Computed values

orthorhombic Ba3Ge2Si2 (No. 71) by HSE06 => near-Fermi-level density of states (DOS, window half-width ≈ 0.4 eV) 0.441 states/eV per atom
orthorhombic Co2IrCr (No. 63) by r2SCAN (remark: doubtful: it includes the strain energy of another functional's geometry) => E_form 0.00 eV per atom
PdPt2AgO6 (Cmmm) by r2SCAN => V/N 11.7 Å³ per atom
monoclinic CuScBaSe3 (No. 11), (010)-oriented surface, film 6.0 angstroms in thickness by HSE06 => calculated minimum vertical band gap 1.841 eV